Formula  System  Method  Remark  Elastic constant C44 [GPa]  Elastic constant C55 [GPa]  Elastic constant C66 [GPa]
polar orthorhombic (Pca21) HfO2 with Sr on 3.12% of the cation sites and compensating vacancies on 1.56% of the O sites  (111) film at -2% biaxial strain, one quasi-random Hf31SrO63 cell, single domain, axis 1 the long one and 3 along the polarization as counted from fluorite  r2SCAN+rVV10  not checked against measurements  98  100  136
polar Pca2₁ phase of Hf0.75Zr0.25O2 with 6.25 cat.% Sc and compensating vacancies on 1.56% of O sites  zero external stress, one Hf23Zr7Sc2O63 SQS supercell, one domain, index 1 for the long axis and 3 for the polar axis, pointing along P relative to fluorite  r2SCAN+rVV10  not checked against measurements  89  89  126
polar Pca2₁ phase of HfO2 with 6.25 cat.% Cd and compensating vacancies on 3.12% of O sites  zero external stress, one Hf30Cd2O62 SQS supercell, one domain, index 1 for the long axis and 3 for the polar axis, pointing along P relative to fluorite  PBEsol  not checked against measurements  79  78  110
polar Pca2₁ phase of ZrO2 with 6.25 cat.% Co and compensating vacancies on 3.12% of O sites  zero external stress, one Zr30Co2O62 SQS supercell, one domain, index 1 for the long axis and 3 for the polar axis, pointing along P relative to fluorite  r2SCAN  not checked against measurements  73  65  99
HfO2 (polar orthorhombic, Pca2_1) co-doped with La on 6.25% and Al on 6.25% of cation sites, with charge-compensating vacancies on 3.12% of the O sublattice  zero external stress, one Hf28La2Al2O62 SQS supercell, one domain, index 1 for the long axis and 3 for the polar axis, pointing along P relative to fluorite  r2SCAN  not checked against measurements; the polar phase is strongly distorted  66  49  80
orthorhombic Pca2₁ ZrO2  stress-free, single domain, axis 1 the long one and 3 along the polarization as counted from fluorite  PBEsol  not checked against measurements  82  85  121
polar Pca2₁ phase of Hf0.5Zr0.5O2 with 6.25 cat.% Sc and compensating vacancies on 1.56% of O sites  (111) film with εxx = εyy = 0% in the film plane, one quasirandom Hf15Zr15Sc2O63 supercell, monodomain, index 1 for the long axis, index 3 for the polarization direction relative to fluorite  LDA  not checked against measurements  84  89  125
polar Pca2₁ phase of HfO2 with 3.12 cat.% Mg and compensating vacancies on 1.56% of O sites  (001) film with εxx = εyy = -3% in the film plane, one quasirandom Hf31MgO63 supercell, monodomain, index 1 for the long axis, index 3 for the polarization direction relative to fluorite  PBEsol  not checked against measurements  89  100  144
Hf0.5Zr0.5O2:(Al,W) in the polar Pca2₁ phase, on 12.5% and 6.25% of cation sites respectively  zero external stress, one Hf13Zr13Al4W2O64 SQS supercell, one domain, index 1 for the long axis and 3 for the polar axis, pointing along P relative to fluorite  LDA  not checked against measurements  75  67  113
polar Pca2₁ phase of HfO2 with 6.25 cat.% B and compensating vacancies on 1.56% of O sites  zero external stress, one Hf30B2O63 SQS supercell, one domain, index 1 for the long axis and 3 for the polar axis, pointing along P relative to fluorite  HSE06  not checked against measurements  83  66  108
polar o-HfO2 with 12.5% of the cations replaced by Ce  (111) film with εxx = εyy = 0% in the film plane, one quasirandom Hf28Ce4O64 supercell, monodomain, index 1 for the long axis, index 3 for the polarization direction relative to fluorite  r2SCAN  not checked against measurements  89  80  118
polar orthorhombic (Pca21) Hf0.5Zr0.5O2 with Ca on 3.12% of the cation sites and compensating vacancies on 1.56% of the O sites  (001) film at -3% biaxial strain, one quasi-random Zr16Hf15CaO63 cell, single domain, axis 1 the long one and 3 along the polarization as counted from fluorite  LDA  not checked against measurements  88  97  141
polar orthorhombic (Pca21) ZrO2 with Y on 12.5% of the cation sites and compensating vacancies on 3.12% of the O sites, with the dopants clustered on neighbouring sites  stress-free, Zr28Y4O62 cell, single domain, axis 1 the long one and 3 along the polarization as counted from fluorite  r2SCAN+rVV10  not checked against measurements; the polar phase is strongly distorted  69  62  90
polar orthorhombic (Pca21) Hf0.5Zr0.5O2 with Gd on 6.25% of the cation sites, Sc on 6.25% of the cation sites and compensating vacancies on 3.12% of the O sites  stress-free, one quasi-random Hf14Zr14Gd2Sc2O62 cell, single domain, axis 1 the long one and 3 along the polarization as counted from fluorite  r2SCAN  not checked against measurements; the polar phase is strongly distorted  67  53  86
ZrO2 (polar orthorhombic, Pca2_1) co-doped with La on 3.12% and Y on 3.12% of cation sites, with charge-compensating vacancies on 1.56% of the O sublattice  zero external stress, one Zr30LaYO63 SQS supercell, one domain, index 1 for the long axis and 3 for the polar axis, pointing along P relative to fluorite  PBEsol  not checked against measurements  77  76  106
polar o-Hf0.5Zr0.5O2 with 3.12% of the cations replaced by Si  zero external stress, one Zr16Hf15SiO64 SQS supercell, one domain, index 1 for the long axis and 3 for the polar axis, pointing along P relative to fluorite  LDA  not checked against measurements  89  95  131
polar orthorhombic (Pca21) ZrO2 with Mg on 3.12% of the cation sites and compensating vacancies on 1.56% of the O sites  (001) film at -1% biaxial strain, one quasi-random Zr31MgO63 cell, single domain, axis 1 the long one and 3 along the polarization as counted from fluorite  r2SCAN+rVV10  not checked against measurements  83  87  124
polar Pca2₁ phase of HfO2 with 12.5 cat.% La and compensating vacancies on 3.12% of O sites  (001) film with εxx = εyy = 0% in the film plane, one quasirandom Hf28La4O62 supercell, monodomain, index 1 for the long axis, index 3 for the polarization direction relative to fluorite  r2SCAN  not checked against measurements  76  58  82
polar Pca2₁ phase of Hf0.5Zr0.5O2 with 9.38 cat.% Cd and compensating vacancies on 4.69% of O sites  zero external stress, one Zr15Hf14Cd3O61 SQS supercell, one domain, index 1 for the long axis and 3 for the polar axis, pointing along P relative to fluorite  PBEsol  not checked against measurements; the polar phase is strongly distorted; a more distorted form of the stress-free polar phase is lower  54  48  67
polar Pca2₁ phase of Hf0.5Zr0.5O2 with 6.25 cat.% Al and compensating vacancies on 1.56% of O sites  zero external stress, one Hf15Zr15Al2O63 SQS supercell, one domain, index 1 for the long axis and 3 for the polar axis, pointing along P relative to fluorite  r2SCAN+rVV10  not checked against measurements  72  59  102
polar Pca2₁ phase of Hf0.5Zr0.5O2 with 3.12 cat.% Mg and compensating vacancies on 1.56% of O sites  (001) film with εxx = εyy = +1% in the film plane, one quasirandom Zr16Hf15MgO63 supercell, monodomain, index 1 for the long axis, index 3 for the polarization direction relative to fluorite  PBEsol  not checked against measurements  78  72  106
polar orthorhombic (Pca21) HfO2 with Y on 6.25% of the cation sites, Si on 3.12% of the cation sites and compensating vacancies on 1.56% of the O sites  stress-free, one quasi-random Hf29Y2SiO63 cell, single domain, axis 1 the long one and 3 along the polarization as counted from fluorite  PBEsol  not checked against measurements  75  72  110
polar orthorhombic (Pca21) Hf0.5Zr0.5O2 with Pb on 9.38% of the cation sites and compensating vacancies on 4.69% of the O sites  stress-free, one quasi-random Zr15Hf14Pb3O61 cell, single domain, axis 1 the long one and 3 along the polarization as counted from fluorite  PBEsol  not checked against measurements  72  65  85
polar o-HfO2 with 6.25% of the cations replaced by Ce  (001) film with εxx = εyy = +1% in the film plane, one quasirandom Hf30Ce2O64 supercell, monodomain, index 1 for the long axis, index 3 for the polarization direction relative to fluorite  PBEsol  not checked against measurements  86  79  115
polar o-Hf0.5Zr0.5O2 co-doped with cation-site Ta (3.12%) and anion-site N (1.56%)  zero external stress, one Zr16Hf15TaO63N SQS supercell, one domain, index 1 for the long axis and 3 for the polar axis, pointing along P relative to fluorite  PBEsol  not checked against measurements  86  88  127
polar Pca2₁ phase of ZrO2 with 6.25 cat.% Mn and compensating vacancies on 3.12% of O sites  zero external stress, one Zr30Mn2O62 SQS supercell, one domain, index 1 for the long axis and 3 for the polar axis, pointing along P relative to fluorite  PBEsol  not checked against measurements  69  68  99
Hf0.5Zr0.5O2:(Ge,Ti) in the polar Pca2₁ phase, on 3.12% and 3.12% of cation sites respectively  zero external stress, one Hf15Zr15GeTiO64 SQS supercell, one domain, index 1 for the long axis and 3 for the polar axis, pointing along P relative to fluorite  r2SCAN  not checked against measurements  83  69  112
polar orthorhombic (Pca21) HfO2 with Ca on 6.25% of the cation sites and compensating vacancies on 3.12% of the O sites  (001) film at -2% biaxial strain, one quasi-random Hf30Ca2O62 cell, single domain, axis 1 the long one and 3 along the polarization as counted from fluorite  PBEsol  not checked against measurements  86  85  122
polar Pca2₁ phase of Hf0.5Zr0.5O2 with 6.25 cat.% Mg and compensating vacancies on 3.12% of O sites  (001) film with εxx = εyy = 0% in the film plane, one quasirandom Hf15Zr15Mg2O62 supercell, monodomain, index 1 for the long axis, index 3 for the polarization direction relative to fluorite  r2SCAN+rVV10  not checked against measurements  74  77  103
orthorhombic Pca2₁ HfO2  (011) film with εxx = εyy = -2% in the film plane, monodomain, index 1 for the long axis, index 3 for the polarization direction relative to fluorite  LDA  not checked against measurements  96  110  155
polar Pca2₁ phase of ZrO2 with 12.5 cat.% Gd and compensating vacancies on 3.12% of O sites  (111) film with εxx = εyy = 0% in the film plane, one quasirandom Zr28Gd4O62 supercell, monodomain, index 1 for the long axis, index 3 for the polarization direction relative to fluorite  r2SCAN+rVV10  not checked against measurements; a more distorted form of the stress-free polar phase is lower  69  65  96
polar orthorhombic (Pca21) HfO2 with Al on 6.25% of the cation sites and F on 3.12% of the anion sites  stress-free, one quasi-random Hf30Al2O62F2 cell, single domain, axis 1 the long one and 3 along the polarization as counted from fluorite  r2SCAN+rVV10  not checked against measurements  74  75  122